Ti₅Ni₂Ge (space group I4/mcm, no. 140)
functional: r²SCAN
Ti 3d orbital occupancy per atom: 2.9
centre of gravity of the occupied Ti 3d states with respect to the Fermi energy: -1.60 eV
Ni 3d orbital occupancy per atom: 8.8
centre of gravity of the occupied Ni 3d states with respect to the Fermi energy: -2.61 eV
Ge 4s orbital occupancy per atom: 1.4
centre of gravity of the occupied Ge 4s states with respect to the Fermi energy: -9.20 eV

MgRh₄In₃ (space group I4/mmm, no. 139)
functional: r²SCAN
C_abs/V of a small sphere in water (400–700 nm): 19 μm²/μm³
C_abs/V of a small sphere in water (700–1350 nm): 5.9 μm²/μm³

C₄H₈ClF₂NO₂ (space group P2₁/c, no. 14)
functional: r2SCAN+rVV10 shifted to the HSE06 gap
index of refraction at 42° to the a-axis for a wavelength of 589 nm: 1.54
refractive index at 35° from [001] at a wavelength of 589 nm: 1.63
refractive index n along [010] at λ = 589 nm: 1.64

Li₄Ba₃P₄ (space group Immm, no. 71)
functional: r²SCAN
electric field gradient Vzz at Li: 0.114 ×10²¹ V/m²
EFG asymmetry parameter η at the Li site: 0.17
size of the Li NMR quadrupolar coupling CQ: 0.111 MHz
highest-frequency Li NQR line: 0.056 MHz

SrCu₂Ga (space group Pmmn, no. 59)
functional: r²SCAN
reflectance (λ = 450 nm): 57 %
reflectance (λ = 550 nm): 67 %
reflectance (λ = 633 nm): 71 %
reflectance (λ = 650 nm): 72 %

Ba₃Sc₂O₅Te (space group P4/mmm, no. 123)
functional: HSE06
calculated smallest valence-to-conduction band separation at the same k-point: 2.73 eV
calculated energy gap including spin-orbit interaction: 2.43 eV
calculated SOC-corrected minimum direct gap: 2.43 eV

SrIr₂GeAs (space group I4mm, no. 107)
functional: r²SCAN
(ρλ)_max (worst transport axis): 22.2 ×10⁻¹⁶ Ω m²

Pt₆CuSn (space group Fm-3m, no. 225)
functional: r²SCAN
CIELAB lightness: 84
a*: -1
CIE 1976 b* coordinate: 4
chroma (C*ab): 4

Ca₂Sb (space group P4/nmm, no. 129)
functional: r2SCAN+rVV10
plasma frequency: 1.27 eV
rms Fermi velocity ⟨v_F²⟩^(1/2): 4.00 ×10⁵ m/s
ρλ: 128 ×10⁻¹⁶ Ω m²
smallest intraband plasma frequency: 1.15 eV
ωp,max: 1.47 eV
product of bulk resistivity and mean free path (ρ0λ) along the optimal axis: 107 ×10⁻¹⁶ Ω m²

MnFeCoGe (space group F-43m)
functional: r²SCAN
interband imaginary permittivity ε″ at 0.5 eV: 27
interband imaginary permittivity ε″ at 0.75 eV: 11
interband imaginary permittivity ε″ at 1 eV: 15
interband imaginary permittivity ε″ at 1.25 eV: 10
interband imaginary permittivity ε″ at 1.5 eV: 16
interband imaginary permittivity ε″ at 2 eV: 20

C₁₇H₁₄BFN₂O₂ (space group P2₁, no. 4)
functional: r2SCAN+rVV10 shifted to the HSE06 gap
calculated absorption edge offset above Eg: 0.10 eV
photon energy at which the direct absorption coefficient reaches 10 μm⁻¹: 2.75 eV
coefficient of direct absorption for 589 nm light: 0.00 per μm
ideal PCE at 0.5 μm absorber thickness (direct transitions only): 7.5 %

Np₂AsN₂ (space group P-3m1, no. 164)
functional: r²SCAN
Np 6d orbital occupancy per atom: 1.9
centre of gravity of the occupied Np 6d states with respect to the Fermi energy: -3.52 eV
Np 5f orbital occupancy per atom: 3.8
centre of gravity of the occupied Np 5f states with respect to the Fermi energy: -1.25 eV
As 4s orbital occupancy per atom: 1.5
centre of gravity of the occupied As 4s states with respect to the Fermi energy: -10.12 eV